Computed values

Crystal & Symmetry & Functional & Result \\
\hline
orthorhombic Al$_{3}$Fe$_{3}$Mn$_{2}$ & Immm & r2SCAN meta-GGA & Mn RMS displacement per axis at 298 K 0.074 Å; Fe RMS displacement per axis at 298 K 0.073 Å; Al RMS displacement per axis at 298 K 0.075 Å \\
orthorhombic Be$_{2}$BO$_{4}$H & Pbca & r2SCAN meta-GGA & Be RMS displacement per axis at 298 K 0.074 Å; H RMS displacement per axis at 298 K 0.144 Å; B RMS displacement per axis at 298 K 0.069 Å; O RMS displacement per axis at 298 K 0.078 Å \\
KNd2NbO6 & C2/m & r2SCAN meta-GGA & K RMS displacement per axis at 298 K 0.105 Å; Nd RMS displacement per axis at 298 K 0.068 Å; Nb RMS displacement per axis at 298 K 0.063 Å; O RMS displacement per axis at 298 K 0.086 Å \\
hexagonal barium iron niobate (Ba$_{2}$FeNbO$_{6}$) & P6$_{3}$/mmc & r²SCAN+U & Ba RMS displacement per axis at 298 K 0.079 Å; Fe RMS displacement per axis at 298 K 0.069 Å; Nb RMS displacement per axis at 298 K 0.056 Å; O RMS displacement per axis at 298 K 0.086 Å \\
orthorhombic TmNaGeO$_{4}$ & Pnma & r2SCAN meta-GGA & Na RMS displacement per axis at 298 K 0.108 Å; Tm RMS displacement per axis at 298 K 0.067 Å; Ge RMS displacement per axis at 298 K 0.068 Å; O RMS displacement per axis at 298 K 0.086 Å \\
orthorhombic barium trisulfide (BaS$_{3}$) & Aea2 & r²SCAN+rVV10 & Ba RMS displacement per axis at 298 K 0.147 Å; S RMS displacement per axis at 298 K 0.156 Å \\
rhombohedral ZnLaAsSe & R$\bar{3}$m & r²SCAN+rVV10 & La RMS displacement per axis at 298 K 0.107 Å; Zn RMS displacement per axis at 298 K 0.113 Å; As RMS displacement per axis at 298 K 0.094 Å; Se RMS displacement per axis at 298 K 0.111 Å \\
K4ZrTe4 & P42/nmc & r²SCAN+rVV10 & K RMS displacement per axis at 298 K 0.196 Å; Zr RMS displacement per axis at 298 K 0.142 Å; Te RMS displacement per axis at 298 K 0.182 Å \\
Ta8W & I4/mmm & r2SCAN meta-GGA & Ta RMS displacement per axis at 298 K 0.064 Å; W RMS displacement per axis at 298 K 0.060 Å \\
double perovskite CrFeLa$_{2}$O$_{6}$ & P2$_{1}$/c & r²SCAN+U & La RMS displacement per axis at 298 K 0.071 Å; Fe RMS displacement per axis at 298 K 0.062 Å; Cr RMS displacement per axis at 298 K 0.055 Å; O RMS displacement per axis at 298 K 0.081 Å \\
sulvanite-type copper niobium sulfide & - & r2SCAN meta-GGA & Cu RMS displacement per axis at 298 K 0.120 Å; Nb RMS displacement per axis at 298 K 0.076 Å; S RMS displacement per axis at 298 K 0.098 Å \\
monoclinic Bi$_{2}$Sr$_{2}$O$_{5}$ & P2$_{1}$/c & r2SCAN meta-GGA & Sr RMS displacement per axis at 298 K 0.101 Å; Bi RMS displacement per axis at 298 K 0.088 Å; O RMS displacement per axis at 298 K 0.113 Å \\
tetragonal ZrGeSb & P4/nmm & r2SCAN meta-GGA & Zr RMS displacement per axis at 298 K 0.062 Å; Ge RMS displacement per axis at 298 K 0.074 Å; Sb RMS displacement per axis at 298 K 0.073 Å \\
colusite Cu$_{13}$Ge$_{3}$WS$_{16}$ & - & r2SCAN meta-GGA & Cu RMS displacement per axis at 298 K 0.116 Å; Ge RMS displacement per axis at 298 K 0.085 Å; W RMS displacement per axis at 298 K 0.071 Å; S RMS displacement per axis at 298 K 0.091 Å \\
SrLaON & R3m & r2SCAN meta-GGA & Sr RMS displacement per axis at 298 K 0.083 Å; La RMS displacement per axis at 298 K 0.073 Å; O RMS displacement per axis at 298 K 0.100 Å; N RMS displacement per axis at 298 K 0.088 Å \\
tetragonal MoAlInO$_{6}$ & P4$_{2}$nm & r2SCAN meta-GGA & In RMS displacement per axis at 298 K 0.066 Å; Al RMS displacement per axis at 298 K 0.064 Å; Mo RMS displacement per axis at 298 K 0.055 Å; O RMS displacement per axis at 298 K 0.073 Å \\
Li2TaNbO6 & R3 & r2SCAN meta-GGA & Li RMS displacement per axis at 298 K 0.120 Å; Ta RMS displacement per axis at 298 K 0.059 Å; Nb RMS displacement per axis at 298 K 0.060 Å; O RMS displacement per axis at 298 K 0.078 Å \\
pyrite-type zinc disulfide & - & r2SCAN meta-GGA & Zn RMS displacement per axis at 298 K 0.113 Å; S RMS displacement per axis at 298 K 0.084 Å \\
cubic AlZnIrTi & F$\bar{4}$3m & r2SCAN meta-GGA & Ti RMS displacement per axis at 298 K 0.071 Å; Ir RMS displacement per axis at 298 K 0.073 Å; Zn RMS displacement per axis at 298 K 0.101 Å; Al RMS displacement per axis at 298 K 0.080 Å \\
rhombohedral Mo$_{2}$VCrO$_{6}$ & R3 & r²SCAN+U & Cr RMS displacement per axis at 298 K 0.057 Å; V RMS displacement per axis at 298 K 0.060 Å; Mo RMS displacement per axis at 298 K 0.056 Å; O RMS displacement per axis at 298 K 0.070 Å \\
SrCo2(PO4)2 & P-1 & r²SCAN+U & Sr RMS displacement per axis at 298 K 0.092 Å; Co RMS displacement per axis at 298 K 0.095 Å; P RMS displacement per axis at 298 K 0.083 Å; O RMS displacement per axis at 298 K 0.110 Å \\
triclinic CrSr$_{2}$N$_{3}$ & P$\bar{1}$ & r2SCAN meta-GGA & Sr RMS displacement per axis at 298 K 0.085 Å; Cr RMS displacement per axis at 298 K 0.064 Å; N RMS displacement per axis at 298 K 0.091 Å \\
hexagonal CrSeS & P6$_{3}$mc & r²SCAN+rVV10 & Cr RMS displacement per axis at 298 K 0.084 Å; Se RMS displacement per axis at 298 K 0.090 Å; S RMS displacement per axis at 298 K 0.091 Å \\
NdVO4 & I41/amd & r2SCAN meta-GGA & Nd RMS displacement per axis at 298 K 0.072 Å; V RMS displacement per axis at 298 K 0.071 Å; O RMS displacement per axis at 298 K 0.101 Å \\
orthorhombic ordered Sr$_{0.75}$Ca$_{0.25}$Te & Cmmm & r²SCAN+rVV10 & Sr RMS displacement per axis at 298 K 0.107 Å; Ca RMS displacement per axis at 298 K 0.115 Å; Te RMS displacement per axis at 298 K 0.104 Å \\
monoclinic Ba$_{2}$GeTe$_{2}$S$_{2}$ & P2$_{1}$/m & r²SCAN+rVV10 & Ba RMS displacement per axis at 298 K 0.120 Å; Ge RMS displacement per axis at 298 K 0.107 Å; Te RMS displacement per axis at 298 K 0.130 Å; S RMS displacement per axis at 298 K 0.116 Å \\
hexagonal PtBa & P6$_{3}$/mmc & r2SCAN meta-GGA & Ba RMS displacement per axis at 298 K 0.115 Å; Pt RMS displacement per axis at 298 K 0.110 Å \\
monoclinic Ga$_{2}$InBiS$_{6}$ & C2/c & r2SCAN meta-GGA & Bi RMS displacement per axis at 298 K 0.114 Å; In RMS displacement per axis at 298 K 0.119 Å; Ga RMS displacement per axis at 298 K 0.100 Å; S RMS displacement per axis at 298 K 0.118 Å \\
rhombohedral Co$_{3}$Fe$_{3}$Si$_{2}$ & R3m & r2SCAN meta-GGA & Fe RMS displacement per axis at 298 K 0.056 Å; Co RMS displacement per axis at 298 K 0.057 Å; Si RMS displacement per axis at 298 K 0.062 Å \\
cubic FeLiRb$_{2}$F$_{6}$ & Fm$\bar{3}$m & r²SCAN+U & Rb RMS displacement per axis at 298 K 0.111 Å; Li RMS displacement per axis at 298 K 0.187 Å; Fe RMS displacement per axis at 298 K 0.091 Å; F RMS displacement per axis at 298 K 0.117 Å \\
cubic FeSi$_{64}$ & P$\bar{4}$3m & r2SCAN meta-GGA & Fe RMS displacement per axis at 298 K 0.088 Å; Si RMS displacement per axis at 298 K 0.076 Å \\
tetragonal Pt$_{4}$ZrHf$_{2}$Sb$_{4}$ & I$\bar{4}$2m & r2SCAN meta-GGA & Hf RMS displacement per axis at 298 K 0.065 Å; Zr RMS displacement per axis at 298 K 0.064 Å; Pt RMS displacement per axis at 298 K 0.070 Å; Sb RMS displacement per axis at 298 K 0.071 Å \\